With r²SCAN, we obtain for orthorhombic Y2Ni3 [Fdd2] a states at the Fermi level per eV per atom of its element (Y 4d) of 0.63 and a states at the Fermi level per eV per atom of its element (Ni 3d) of 0.46.
With r²SCAN, we obtain for PdPt8Al2 [C2/m] a states at the Fermi level per eV per atom of its element (Pd 4d) of 0.62, a states at the Fermi level per eV per atom of its element (Pt 5d) of 0.72 and a states at the Fermi level per eV per atom of its element (Al 3p) of 0.14.
With r²SCAN, we obtain for orthorhombic BaPdTlPb [Cmc21] a states at the Fermi level per eV per atom of its element (Ba 5d) of 0.36, a states at the Fermi level per eV per atom of its element (Pd 4d) of 0.23, a states at the Fermi level per eV per atom of its element (Tl 6s) of 0.076, a states at the Fermi level per eV per atom of its element (Tl 6p) of 0.40, a states at the Fermi level per eV per atom of its element (Pb 6s) of 0.049 and a states at the Fermi level per eV per atom of its element (Pb 6p) of 0.60.
With r²SCAN, we obtain for MgAuZn4 [Cmcm] a states at the Fermi level per eV per atom of its element (Au 5d) of 0.047 and a states at the Fermi level per eV per atom of its element (Zn 3d) of 0.006.
With r²SCAN+rVV10, we obtain for Sc2SeBr2 [R-3m] a states at the Fermi level per eV per atom of its element (Sc 3d) of 1.05, a states at the Fermi level per eV per atom of its element (Se 4p) of 0.033 and a states at the Fermi level per eV per atom of its element (Br 4p) of 0.041.
Calculations on Sc5RhCu4 [P4/mmm] with r²SCAN yield a states at the Fermi level per eV per atom of its element (Sc 3d) of 0.68, a states at the Fermi level per eV per atom of its element (Rh 4d) of 0.37 and a states at the Fermi level per eV per atom of its element (Cu 3d) of 0.10.
Calculations on monoclinic Ba2RhIrGa6 [C2/m] with r²SCAN yield a states at the Fermi level per eV per atom of its element (Ba 5d) of 0.16, a states at the Fermi level per eV per atom of its element (Rh 4d) of 0.35, a states at the Fermi level per eV per atom of its element (Ir 5d) of 0.41, a states at the Fermi level per eV per atom of its element (Ga 4s) of 0.028 and a states at the Fermi level per eV per atom of its element (Ga 4p) of 0.23.
With r²SCAN, we obtain for tetragonal La2Ni3GaSn4 [P-4m2] a states at the Fermi level per eV per atom of its element (Sn 5p) of 0.26.
With r²SCAN+U, we obtain for Ag3CuPd3O8 [C2/m] a states at the Fermi level per eV per atom of its element (Ag 4d) of 0.047, a states at the Fermi level per eV per atom of its element (Cu 3d) of 0.030, a states at the Fermi level per eV per atom of its element (Pd 4d) of 0.44 and a states at the Fermi level per eV per atom of its element (O 2p) of 0.15.
With r²SCAN+rVV10, we obtain for monoclinic Ba4AsSBr2 [P2/m] a states at the Fermi level per eV per atom of its element (Ba 5d) of 0.54, a states at the Fermi level per eV per atom of its element (As 4s) of 0.00, a states at the Fermi level per eV per atom of its element (As 4p) of 0.038, a states at the Fermi level per eV per atom of its element (S 3p) of 0.019 and a states at the Fermi level per eV per atom of its element (Br 4p) of 0.021.
With r²SCAN, we obtain for Y2Au5Zn3 [Cmc21] a states at the Fermi level per eV per atom of its element (Y 4d) of 0.88, a states at the Fermi level per eV per atom of its element (Au 5d) of 0.066 and a states at the Fermi level per eV per atom of its element (Zn 3d) of 0.007.
Calculations on Nb2PdSe4S2 [C2/m] with r²SCAN+rVV10 yield a states at the Fermi level per eV per atom of its element (Pd 4d) of 0.072, a states at the Fermi level per eV per atom of its element (Nb 4d) of 0.44, a states at the Fermi level per eV per atom of its element (Se 4p) of 0.070 and a states at the Fermi level per eV per atom of its element (S 3p) of 0.059.
Calculations on orthorhombic VRh4Zn3 [Pmmm] with r²SCAN yield a states at the Fermi level per eV per atom of its element (V 3d) of 1.03, a states at the Fermi level per eV per atom of its element (Rh 4d) of 0.52 and a states at the Fermi level per eV per atom of its element (Zn 3d) of 0.015.
Calculations on orthorhombic Ti3SnC [Cmcm] with r²SCAN yield a states at the Fermi level per eV per atom of its element (Ti 3d) of 0.80, a states at the Fermi level per eV per atom of its element (Sn 5s) of 0.009, a states at the Fermi level per eV per atom of its element (Sn 5p) of 0.11 and a states at the Fermi level per eV per atom of its element (C 2p) of 0.040.
With r²SCAN, we obtain for hexagonal Zr6PtSe2 [P-62m] a states at the Fermi level per eV per atom of its element (Zr 4d) of 0.51, a states at the Fermi level per eV per atom of its element (Pt 5d) of 0.19 and a states at the Fermi level per eV per atom of its element (Se 4p) of 0.045.
Calculations on Hf2ZrCoIr2Al3 [Amm2] with r²SCAN yield a states at the Fermi level per eV per atom of its element (Hf 5d) of 0.51, a states at the Fermi level per eV per atom of its element (Zr 4d) of 0.59, a states at the Fermi level per eV per atom of its element (Co 3d) of 0.46, a states at the Fermi level per eV per atom of its element (Ir 5d) of 0.42 and a states at the Fermi level per eV per atom of its element (Al 3p) of 0.34.
Calculations on hexagonal CaInGa [P63mc] with r²SCAN yield a states at the Fermi level per eV per atom of its element (Ca 3d) of 0.11, a states at the Fermi level per eV per atom of its element (In 5s) of 0.014, a states at the Fermi level per eV per atom of its element (In 5p) of 0.063, a states at the Fermi level per eV per atom of its element (Ga 4s) of 0.016 and a states at the Fermi level per eV per atom of its element (Ga 4p) of 0.065.
Calculations on NaCaTlPb [F-43m] with r²SCAN yield a states at the Fermi level per eV per atom of its element (Ca 3d) of 0.006, a states at the Fermi level per eV per atom of its element (Tl 6s) of 0.007, a states at the Fermi level per eV per atom of its element (Tl 6p) of 0.009, a states at the Fermi level per eV per atom of its element (Pb 6s) of 0.002 and a states at the Fermi level per eV per atom of its element (Pb 6p) of 0.034.
Calculations on Hf6ZnGa [P4/mmm] with r²SCAN yield a states at the Fermi level per eV per atom of its element (Hf 5d) of 0.97, a states at the Fermi level per eV per atom of its element (Zn 3d) of 0.019, a states at the Fermi level per eV per atom of its element (Ga 4s) of 0.015 and a states at the Fermi level per eV per atom of its element (Ga 4p) of 0.17.
With r²SCAN, we obtain for Mn3Pt [P63/mmc] a states at the Fermi level per eV per atom of its element (Mn 3d) of 0.39 and a states at the Fermi level per eV per atom of its element (Pt 5d) of 0.11.
Calculations on monoclinic Sc2Ta4Sn3C3 [C2/c] with r²SCAN yield a states at the Fermi level per eV per atom of its element (Sc 3d) of 0.45, a states at the Fermi level per eV per atom of its element (Ta 5d) of 0.70, a states at the Fermi level per eV per atom of its element (Sn 5s) of 0.040, a states at the Fermi level per eV per atom of its element (Sn 5p) of 0.22 and a states at the Fermi level per eV per atom of its element (C 2p) of 0.079.
With r²SCAN, we obtain for CrMnB [Fddd] a states at the Fermi level per eV per atom of its element (Cr 3d) of 1.18, a states at the Fermi level per eV per atom of its element (Mn 3d) of 0.91 and a states at the Fermi level per eV per atom of its element (B 2p) of 0.10.
Calculations on cubic La4Pb3 [I-43d] with r²SCAN yield a states at the Fermi level per eV per atom of its element (La 5d) of 0.072, a states at the Fermi level per eV per atom of its element (La 4f) of 0.005, a states at the Fermi level per eV per atom of its element (Pb 6s) of 0.001 and a states at the Fermi level per eV per atom of its element (Pb 6p) of 0.009.
With r²SCAN, we obtain for monoclinic NiRh2Sn6 [P21/c] a states at the Fermi level per eV per atom of its element (Ni 3d) of 0.34, a states at the Fermi level per eV per atom of its element (Rh 4d) of 0.38, a states at the Fermi level per eV per atom of its element (Sn 5s) of 0.064 and a states at the Fermi level per eV per atom of its element (Sn 5p) of 0.27.
With r²SCAN, we obtain for BaIrAl6 [P4/mmm] a states at the Fermi level per eV per atom of its element (Ba 5d) of 0.43, a states at the Fermi level per eV per atom of its element (Ir 5d) of 0.31 and a states at the Fermi level per eV per atom of its element (Al 3p) of 0.31.
Calculations on tetragonal LaTi2Ga4 [I4/mmm] with r²SCAN yield a states at the Fermi level per eV per atom of its element (La 5d) of 0.54, a states at the Fermi level per eV per atom of its element (La 4f) of 0.084, a states at the Fermi level per eV per atom of its element (Ti 3d) of 1.04, a states at the Fermi level per eV per atom of its element (Ga 4s) of 0.038 and a states at the Fermi level per eV per atom of its element (Ga 4p) of 0.23.
Calculations on tetragonal Ag4Zn5 [I4/mmm] with r²SCAN yield a states at the Fermi level per eV per atom of its element (Ag 4d) of 0.035 and a states at the Fermi level per eV per atom of its element (Zn 3d) of 0.005.
Calculations on Sc4Mg3Ru [P4/mmm] with r²SCAN yield a states at the Fermi level per eV per atom of its element (Sc 3d) of 0.77 and a states at the Fermi level per eV per atom of its element (Ru 4d) of 0.11.
With r²SCAN, we obtain for tetragonal LaSc5In4 [P4/mmm] a states at the Fermi level per eV per atom of its element (La 5d) of 0.57, a states at the Fermi level per eV per atom of its element (La 4f) of 0.11, a states at the Fermi level per eV per atom of its element (Sc 3d) of 0.63, a states at the Fermi level per eV per atom of its element (In 5s) of 0.021 and a states at the Fermi level per eV per atom of its element (In 5p) of 0.14.
With r²SCAN+rVV10, we obtain for tetragonal La2YInN [P4/mmm] a states at the Fermi level per eV per atom of its element (La 5d) of 0.60, a states at the Fermi level per eV per atom of its element (La 4f) of 0.054, a states at the Fermi level per eV per atom of its element (Y 4d) of 0.64, a states at the Fermi level per eV per atom of its element (In 5s) of 0.003, a states at the Fermi level per eV per atom of its element (In 5p) of 0.058 and a states at the Fermi level per eV per atom of its element (N 2p) of 0.036.
Calculations on AuSb3Se3 [P21/m] with r²SCAN+rVV10 yield a states at the Fermi level per eV per atom of its element (Au 5d) of 0.10, a states at the Fermi level per eV per atom of its element (Sb 5s) of 0.061, a states at the Fermi level per eV per atom of its element (Sb 5p) of 0.36 and a states at the Fermi level per eV per atom of its element (Se 4p) of 0.21.
Calculations on monoclinic RbNiNpS3 [P21/m] with r²SCAN+rVV10 yield a states at the Fermi level per eV per atom of its element (Ni 3d) of 0.56, a states at the Fermi level per eV per atom of its element (Np 6d) of 0.038, a states at the Fermi level per eV per atom of its element (Np 5f) of 0.55 and a states at the Fermi level per eV per atom of its element (S 3p) of 0.062.